DFT results

formula  symmetry  system  theory  remark  result
hexagonal InMg₅  P6̄2m  substitutional Sn on the In site (Sn_In), 1 in 6  LAK  doubtful  density of states N(E) averaged over approximately E_F ± 0.4 eV 0.371 states/eV per atom
trigonal CGeSn₂  P3m1  substitutional Sb on the Ge site (Sb_Ge), 1 in 9  r²SCAN  -  density of states N(E) averaged over approximately E_F ± 0.4 eV 0.227 states/eV per atom
WGeSi  Amm2  Bi substituting for Ge (next to 5 Ge and 5 W), 1 in 8  vdW-DF-cx  -  density of states N(E) averaged over approximately E_F ± 0.4 eV 0.237 states/eV per atom
TaV₂ Laves phase  Fd3̄m  substitutional Mo on the Ta site (Mo_Ta), 1 in 8  GGA-PBEsol  doubtful  density of states N(E) averaged over approximately E_F ± 0.4 eV 0.914 states/eV per atom
D023 Al₃Hf  -  substitutional Zr on the Hf site (Zr_Hf), 12.5% Zr  LDA  -  density of states N(E) averaged over approximately E_F ± 0.4 eV 0.277 states/eV per atom
Pt6GeGaSi  P-6  -  LDA  -  density of states N(E) averaged over approximately E_F ± 0.4 eV 0.371 states/eV per atom
monoclinic As₃Ga₄N  Cm  substitutional Ge on the As site (Ge_As) (site 2 of 3), 16.7% Ge  GGA-PBEsol  -  density of states N(E) averaged over approximately E_F ± 0.4 eV 0.153 states/eV per atom
tetragonal H₅Ti₄  P4̄2m  neutral vacancy on the H sublattice (V_H) (site 1 of 3), 36-atom cell  GGA-PBE  -  density of states N(E) averaged over approximately E_F ± 0.4 eV 0.573 states/eV per atom
monoclinic C₃Nb₄Ta₂  Cm  -  LDA  -  density of states N(E) averaged over approximately E_F ± 0.4 eV 0.441 states/eV per atom
C11b Si₂W  -  substitutional vanadium on the W site, under -1.2% of biaxial strain in the (001) plane, 1 in 9  GGA-PBEsol  -  density of states N(E) averaged over approximately E_F ± 0.4 eV 0.176 states/eV per atom
rammelsbergite (As₂Ni)  -  -  GGA-PBE  -  density of states N(E) averaged over approximately E_F ± 0.4 eV 0.365 states/eV per atom
tetragonal S₂ScSi₂V  P4mm  neutral Si on the vanadium site (Si_V), 24-atom cell  GGA-PBE  -  density of states N(E) averaged over approximately E_F ± 0.4 eV 0.318 states/eV per atom
tetragonal SiTiY  P4/nmm  substitutional Al on the Si site (Al_Si), 12.5% Al  GGA-PBEsol  -  density of states N(E) averaged over approximately E_F ± 0.4 eV 1.125 states/eV per atom
MoGaAs  Fmm2  neutral Mo vacancy, under +0.8% of biaxial strain in the (110) plane, 27-atom cell  LDA  -  density of states N(E) averaged over approximately E_F ± 0.4 eV 0.300 states/eV per atom
GaAl  R-3m  In substituting for Al, 1 in 16  GGA-PBE  doubtful  density of states N(E) averaged over approximately E_F ± 0.4 eV 0.402 states/eV per atom
tetragonal CNTiZr  P4mm  -  SCAN  -  density of states N(E) averaged over approximately E_F ± 0.4 eV 0.239 states/eV per atom
FeMo2Ni2  C2/m  -  LDA  not the ground state  density of states N(E) averaged over approximately E_F ± 0.4 eV 0.904 states/eV per atom; near-E_F spin polarization -2.54 %; highest spin moment of any atom 1.983 μB
hexagonal N₄Nb₃Ti  P6̄m2  -  WC  -  density of states N(E) averaged over approximately E_F ± 0.4 eV 0.365 states/eV per atom
PdNiGeSi  P21/m  neutral Ge vacancy, 32-atom cell  GGA-PBE  -  density of states N(E) averaged over approximately E_F ± 0.4 eV 0.347 states/eV per atom
rhombohedral CGeHfW  R3m  substitutional B on the C site (B_C), 1 in 7  GGA-PBEsol  -  density of states N(E) averaged over approximately E_F ± 0.4 eV 0.408 states/eV per atom
NbW2MoS8  Pmm2  neutral S-on-W antisite (site 1 of 2), 24-atom cell  GFN1-xTB (tight binding)  -  density of states N(E) averaged over approximately E_F ± 0.4 eV 0.247 states/eV per atom
cubic Ag₃AsO₄  P4̄3n  substitutional P on the As site (P_As), 1 in 4  r²SCAN  -  density of states N(E) averaged over approximately E_F ± 0.4 eV 0.045 states/eV per atom
TiNbCN  R3m  Cl substituting for C, 7.69% Cl  GGA-PBEsol  -  density of states N(E) averaged over approximately E_F ± 0.4 eV 0.364 states/eV per atom
trigonal CHfN₂Nb₂  P3̄m1  -  GGA-PBE  -  density of states N(E) averaged over approximately E_F ± 0.4 eV 0.366 states/eV per atom
hexagonal NbS₂Se₂W  P6̄m2  substitutional Cl on the Se site (Cl_Se), 25% Cl  rev-vdW-DF2  doubtful  density of states N(E) averaged over approximately E_F ± 0.4 eV 0.235 states/eV per atom
hexagonal NSc₃Te₃  P6̄2m  substitutional C on the N site (C_N), 1 in 4  GGA-PBEsol  -  density of states N(E) averaged over approximately E_F ± 0.4 eV 0.219 states/eV per atom
CSi3  R3m  -  r2SCAN+D3(BJ)  doubtful  density of states N(E) averaged over approximately E_F ± 0.4 eV 0.167 states/eV per atom
hexagonal CSi₅  P6̄m2  neutral vacancy on the C sublattice (V_C), 36-atom cell  r²SCAN  doubtful: a label or description may not fit the structure that was computed  density of states N(E) averaged over approximately E_F ± 0.4 eV 0.199 states/eV per atom
Pd  -  -  AM05  doubtful  density of states N(E) averaged over approximately E_F ± 0.4 eV 1.679 states/eV per atom
TiSn3S4Te4  R3m  neutral S vacancy (next to 3 Sn), 24-atom cell  r²SCAN  -  density of states N(E) averaged over approximately E_F ± 0.4 eV 0.456 states/eV per atom
hexagonal PbS₂Ta  P6₃/mmc  -  GGA-PBEsol  doubtful  density of states N(E) averaged over approximately E_F ± 0.4 eV 0.310 states/eV per atom
hexagonal Mo₂S₈TaW  P6̄m2  neutral vacancy on the S sublattice (V_S) (site 2 of 4), 36-atom cell  LDA  -  density of states N(E) averaged over approximately E_F ± 0.4 eV 0.229 states/eV per atom